Computed values

According to transition-state theory on r2SCAN+rVV10, the reaction AcOH → OAc* + H* (by O-H scission; AcOH = acetic acid) on clean Cu(111) surface (0.88 nm² slab cell, gas phase at 10 Pa) (remark: this method missed its lab check on sticking probabilities) has an Arrhenius activation energy of the surface reaction starting from the adsorbed state at 250 °C of 0.51 eV, a log10 of the pre-exponential factor for the reaction from the adsorbed state in s⁻¹ at 250 °C of 13.1, a log10 of the first-order rate constant for reaction of the adsorbed species, in s⁻¹, at 250 °C of 8.1, a log10 of the backward rate constant (s⁻¹) at 250 °C of 3.1 and a log10 of the reactive sticking probability at 250 °C of -2.3.
According to r2SCAN + T-matrix and Boltzmann transport, an antimony-on-gallium substitution in GaAs (1 × 10²⁰ cm⁻³ defects in the +1 charge state, 1 unpaired electron each, excluding scattering by free carriers) (remark: this method missed its lab check on dopants that give free carriers; leaves out scattering by the defect's spin or reorientation) has a lattice thermal conductivity at room temperature with defect scattering from the mass difference only of 35.0 W m⁻¹ K⁻¹.
At the harmonic transition-state theory on rev-vdW-DF2 level, AlHI<sub>2</sub>(ads) → AlHI(ads) + I(ads) on the Mo(110) surface (remark: this method missed its lab check on barriers; an adsorbate has partly split) shows a log10 of the site-normalized backward rate constant in s⁻¹ at unit coverages, 300 °C of 9.0.
At the r2SCAN-D4//rev-vdW-DF2 level, solid Hf(C11H19O4)2(NEt2)2 (C11H19O4 has SMILES CC(C)(C)OC(=O)C=C([O-])OC(C)(C)C) (molecular crystal, space group P-1, 4 formula units per primitive cell, an ordered model of a disordered crystal) (remark: the same calculation in rev-vdW-DF2 missed its lab check on differences between like compounds) shows a sublimation energy excluding zero-point and thermal contributions of 148.8 kJ mol⁻¹, a ΔH<sub>sub</sub>(298 K) estimated as ΔE<sub>static</sub> − 2RT of 143.8 kJ mol⁻¹ and a static sublimation energy (D4 dispersion term only) of 103.4 kJ mol⁻¹.
According to r2SCAN+rVV10, the etch step (*C)3Si(OH) + HF(g) → (*C)3SiF + H2O(g) (HF replacing OH) on 4H-SiC(0001) with a monolayer of OH (one on each top-layer Si) (simulation cell of 0.98 nm²) (remark: on the hexagonally stacked one of this polytype's two terraces) has a r(Si–F) (newly formed bond, product) of 1.61 Å.
At the DD-PBE0 on HSE06 geometries level, a manganese substitutional in Si (charge -1, spin 2, about Cs symmetry, nucleus: Si with 3 Si at 2.33 to 2.36 Å and 1 Mn at 2.47 Å, 2.47 Å from the atom with the most spin) (remark: may be spin-contaminated) shows a spin density integrated over the atom's Voronoi cell of -0.132 electrons.
At the r2SCAN+rVV10 level, a shorted capacitor of tetragonal (P4mm) PbTiO3 (001) between Pt(001) electrodes (17 cation planes thick, ending in TiO2, fcc Pt strained to fit the film, abrupt single-domain model, with Zr in place of all the outermost cations at its top interface, polarized toward the top interface, planes counted from the interface that the polarization points away from) (remark: not checked against measurements) shows a local cation–anion polar displacement normal to the interface at cation plane 13 of 0.38 Å, a local cation–anion polar displacement normal to the interface at cation plane 14 of 0.55 Å, a local cation–anion polar displacement normal to the interface at cation plane 15 of 0.38 Å, a local cation–anion polar displacement normal to the interface at cation plane 16 of 0.55 Å and a local cation–anion polar displacement normal to the interface at cation plane 17 of 0.69 Å.
At the r2SCAN ΔSCF on HSE06 geometries level, a Ge atom (bonded to 1 O at 1.77 Å and 3 Ge at 2.42 to 2.46 Å; 1.6 Å into the Ge from the interface) in a stack of GeO<sub>2</sub>/Ge(001) stack (structure 2) (remark: atoms' shifts narrowly missed their lab check; one small model of the interface) shows a ΔE<sub>B</sub>(Ge 2p) referenced to the average line position inside the germanium of 0.57 eV.
At the RPBE//rev-vdW-DF2 level, the reaction BH2Cl* → BHCl* + H* on Ni(111) (remark: not checked against measurements) shows a ΔE of reaction with adsorbates at infinite separation of -0.37 eV.
At the r2SCAN level, a zirconium-on-indium substitution in bixbyite In<sub>2</sub>O<sub>3</sub> (Wyckoff 24d, CN = 6 (O), d<sub>avg</sub> = 2.19 Å) shows a Bader charge on Zr for defect charge state q = +1 of 2.67 e.
According to HSE06, wurtzite ZnO with Be on 50% of the cation sites (stress-free, one quasi-random Zn24Be24O48 cell, single domain) (remark: not checked against measurements) has an elastic tensor component C<sub>11</sub> of 263 GPa, an elastic tensor component C<sub>12</sub> of 119 GPa, an elastic tensor component C<sub>13</sub> of 108 GPa, an elastic tensor component C<sub>33</sub> of 182 GPa and an elastic tensor component C<sub>44</sub> of 71 GPa.
According to a collision-limit estimate on ωB97M-V//PBE0-D3(BJ), the gas-phase reaction InMe3(py) → InMe3 + pyridine (py: pyridine) (remark: not checked against measurements) has a maximum possible log10 k∞ at 200 °C, k∞ in s⁻¹ of 10.1, a maximum possible log10 k∞ at 300 °C, k∞ in s⁻¹ of 11.4 and a maximum possible log10 k∞ at 400 °C, k∞ in s⁻¹ of 12.4.